Crystal & Space group & Case & lab value & Method & Remark & Result \\
\hline
Bi$_{2}$O$_{6}$PbSn & R3 & - & - & PBE0@PBE & - & calculated smallest direct gap 4.052 eV \\
Na2NbNO6 & R32 & at 10 GPa & - & SevenNet-l3i5 (machine-learned potential) & - & volume 11.8 Å³/atom \\
NbZr3O8 & R-3m & at 5 GPa & - & PBE & doubtful & density of states within about 0.4 eV of the Fermi level 0.314 states/eV per atom \\
ZnGeN2 & R-3m & - & - & PBEsol & - & hole mass (harmonic mean over directions) 0.621 m_e; shear modulus (Hill average) 101.0 GPa; Young's modulus (Hill average) 262.0 GPa; elastic constant C11 443.9 GPa; elastic constant C12 129.5 GPa \\
N$_{2}$TaTi & P3m1 & +2.4% isotropic strain within the (0001) plane & - & PBE & - & density of states within about 0.2 eV of the Fermi level 0.661 states/eV per atom; mean Fermi velocity 2.968 10⁵ m/s \\
ordered Sc$_{0.25}$Al$_{0.75}$N & C2/m & - & - & PBEsol & - & calculated smallest direct gap 2.771 eV \\
TiO$_{2}$ (titanium dioxide) & Fd$\bar{3}$m & +3% isotropic strain within the (001) plane & unstrained TiO2 (anatase, I41/amd): smallest direct gap = 3.5 eV & PBE & - & calculated smallest direct gap 3.066 eV \\
ordered Na$_{0.5}$Li$_{0.5}$AlSe$_{2}$ & P4/mmm & - & - & PBE & - & density of states within about 0.2 eV of the Fermi level 0.357 states/eV per atom; shear modulus (Hill average) 31.34 GPa; Young's modulus (Hill average) 79.30 GPa; elastic constant C11 107.9 GPa; elastic constant C12 25.09 GPa; elastic constant C13 25.85 GPa \\